Simulation summary

- a-In-Zn-O (cation ratio In:Zn = 1:1), O atom (bonded to 3 In and 1 Zn; 3.15 Å from the defect) at an O vacancy (charge +2; the missing O was bonded to 1 In and 3 Zn; nearest metals Zn at 2.0 Å, Zn at 2.2 Å, Zn at 2.5 Å, In at 2.6 Å and Zn at 3.4 Å): r2SCAN (remark: not checked against measurements; a learned potential made the glass; without the cell's charged background, about 0.2 eV higher per unit of positive charge; with the core hole its sign may differ) O 1s binding energy shift in the initial-state approximation, relative to the O mean in the pristine film 0.37 eV, initial-state O 1s core-level binding energy shift relative to the same atom in the defect-free structure -0.12 eV
- a-Ga-Zn-O (cation ratio Ga:Zn = 5:1), O atom (neighbours Ga at 1.86 Å (which has 5 O), Zn at 1.89 Å (3 O), Zn at 1.99 Å (4 O), Zn at 2.40 Å (4 O); 2.38 Å from the defect) at an O vacancy holding two H (charge +1; as two H on metals; the missing O was bonded to 2 Ga and 2 Zn; nearest metals Ga at 2.0 Å, Zn at 2.0 Å, Zn at 2.3 Å, Ga at 2.4 Å and Ga at 3.3 Å): LAK on r2SCAN geometries (remark: a learned potential made the glass; this form is never the stable one in HSE06) local s spin magnetization inside the PAW sphere 0.005 electrons, p component of the local spin magnetization in the PAW sphere 0.176 electrons
- gas-phase reaction SnCl4(NH2Me) → SnCl4 + MeNH2: a collision-limit estimate on PBE0-D3(BJ) (remark: not checked against measurements) upper bound on log10(k∞/s⁻¹) at 200 °C 9.2, upper bound on log10(k∞/s⁻¹) at 300 °C 10.7, upper bound on log10(k∞/s⁻¹) at 400 °C 11.7
- N solute at the Σ9 (221)[1-10] STGB in fcc Rh, interstitial, 4.62 solute atoms per nm²: LAK + Landauer transport (remark: the same calculation in r2SCAN missed its lab check on pure metals' clean boundaries; may not be converged) RA_doped − RA_clean 0.142 fΩ m², resistance–area product (RA) 0.539 fΩ m², mean electron reflection probability 55.1 %, area-normalized Landauer conductance 1.022 ×10¹⁵ S/m²
- Σ3 asymmetric tilt GB in fcc Cu, (77-5) plane of one grain facing (-1 -1 11) of the other, tilt axis [1-10]: PBEsol (remark: not checked against measurements; may depend on the cell's size) separation energy 2.99 J/m^2
- gaseous Rh(NMe2)2, name: bis(dimethylamido)rhodium: r2SCAN-D4//ωB97X-D3(BJ) electronic spin-state splitting E_quartet − E_doublet 0.55 eV
- isolated Ti⁰–Nb⁰ atom pair, lowest electronic state found, relative to the separate atoms: scalar-relativistic LDA (remark: not checked against measurements) interatomic potential energy U(r) at r = 2 Å -5.260 eV
- clean α-Al2O3(0001), surface Al atom (bonded to 3 O, and to N of the adsorbate; 0.2 Å above the adsorbate-free surface's top heavy atom) beside intact adsorbed N2, coverage 0.73 per nm²: HSE06 ΔSCF on r2SCAN+rVV10 geometries Al 2p3/2 binding energy shift relative to the substrate peak 0.37 eV
- wurtzite Al0.67Sc0.33N(0001) film sandwiched between two Al(111) electrodes under short-circuit boundary conditions, 8 cation planes thick, ordered alloy with zigzag chains of the rarer cation, fcc Al strained to fit the film, abrupt single-domain model, with 1 N removed and 1 O added for each outermost cation at its top interface, polarized toward the top interface, planes counted from the interface that the polarization points away from: r2SCAN+rVV10 (remark: not checked against measurements; an electrode reconstructed) cation ⟨q_Bader⟩ in cation layer 1 2.22 e, cation ⟨q_Bader⟩ in cation layer 2 2.23 e, cation ⟨q_Bader⟩ in cation layer 3 2.23 e, cation ⟨q_Bader⟩ in cation layer 4 2.23 e, cation ⟨q_Bader⟩ in cation layer 5 2.23 e, cation ⟨q_Bader⟩ in cation layer 6 2.23 e
- wz-GaN:Zn,Ti with 12.5% Zn and 12.5% Ti as percentages of all cation sites, stress-free, one quasi-random Ga36Zn6Ti6N48 cell: PBEsol (remark: the same calculation in r2SCAN+rVV10 missed its lab check) ε∞ (E ⊥ c) 6.53, ε∞,∥ 6.91
- gaseous MoHI3: PBE0-D3(BJ) EBS(MS = 0) − E(S = 1) 35.5 kJ mol⁻¹
- MgF2(110) slab, reaction Mg* + 2 F* + HNMe2(g) → Mg vacancy + MgF(NMe2)(g) + HF(g) at a top Mg atom (originally bonded to 5 F), 1.58 nm² cell: RPBE//r2SCAN+rVV10 (remark: r2SCAN+rVV10 missed its lab check on which materials etch) overall reaction energy, normalized per atom removed 5.80 eV